{"compound": "Rb3TaS4", "space_group": "I-43m", "method": "hybrid DFT (HSE06)", "calculated lowest direct bandgap [eV]": 3.56}
{"compound": "monoclinic Ca₄Bi₂O₇", "space_group": "P2", "method": "DFT (r2SCAN)", "density [g/cm^3]": 5.45, "decomposition energy (negative if stable) [meV per atom]": 90, "energy of cohesion [eV atom⁻¹]": 4.93}
{"compound": "tetragonal Ti₅PdSb₂", "space_group": "P4̄m2", "method": "DFT (r2SCAN)", "formation energy from the elements [eV atom⁻¹]": -0.50}
{"compound": "spinel LiCoNbO₄", "method": "r2SCAN+U", "atomic volume [Å3/atom]": 11.1}